Computed values

| Formula | Case | Theory | Remark | Reaction energy (each species adsorbed separately) [eV] |
|---|---|---|---|---|
| the reaction H2* → 2 H* on Rh(111) precovered with 2.0 CH2CHCH2 per nm² | 1.01 nm² cell | r²SCAN+rVV10//rev-vdW-DF2 | not checked against measurements; it may split as it lands; the slab's lower magnetic state isn't used | -0.69 |
| the reaction CH3OH* → CH3* + OH* on Si-terminated C49-TiSi2(021) (axes a < c < b) | - | rev-vdW-DF2 | not checked against measurements | -2.25 |